Simulation summary

With LAK on r²SCAN geometries, we obtain for a Zn atom (neighbours O at 1.91, 1.95 and 2.01 Å; nearest metal Zn at 2.84 Å; 1.88 Å from the defect) at an O vacancy with one H 2.8 Å away (charge 0; as H on metal; the missing O was bonded to 1 Ga and 3 Zn; the metals nearest to the vacant site are Zn at 1.9 Å, In at 2.2 Å, Zn at 2.6 Å, Zn at 2.7 Å and Zn at 3.1 Å) in amorphous InGaZnO4 (cooled at 3 K/ps) (remark: a learned potential made the glass; it may ionize in a larger cell; this form is never the stable one in HSE06) a site-projected s spin magnetisation (PAW sphere) of 0.054 electrons, a np↑ − np↓ within the atomic PAW sphere of 0.044 electrons and an atomic d spin population ρd within the PAW radius of 0.000 electrons.